Computed values

## bare (100)-oriented silicon surface with asymmetric dimers in a primitive (2×2) pattern, surface Si atom (bonded to 3 Si, and to C of the adsorbate; 0.2 Å below the adsorbate-free surface's top heavy atom) beside reacted GaEt3 (split into C4H10Ga (on Si) and C2H5 (on Si)), coverage 0.85 × 10¹⁴ cm⁻²
PBEsol ΔSCF on r2SCAN+rVV10 geometries results
remark: its lab check passed, but had no case like this; other products may be lower
EB(Si 2p3/2) (adsorbate-free surface E_vac = 0, calibrated to one experimental line): 104.65 eV
Si 2p3/2 binding energy shift relative to the substrate peak: 0.31 eV